First-principles data

Calculations on CdZn3Se2Te2 (space group R3m) with r2SCAN meta-GGA yield a mean electron mass of 0.11 electron masses.

Calculations on As7Ga6In (space group R3m) (at the lattice parameters of InGa6P7) with r2SCAN meta-GGA (remark: doubtful) yield a mean electron mass of 0.16 electron masses.